Simulation summary

[PBEsol on HSE06 geometries] MgO (Fm-3m), B on Mg's site next to Ti on Mg's site, charge +2, spin 1/2, about C1 symmetry, nucleus: Mg with 6 O at 2.07 to 2.24 Å, 2.94 Å from the atom with the most spin (remark: the isotropic part lacks core polarization): ²⁵Mg isotropic hyperfine coupling constant = -1.23 MHz, anisotropic ²⁵Mg hyperfine coupling constant b (A∥ = a + 2b) = -0.18 MHz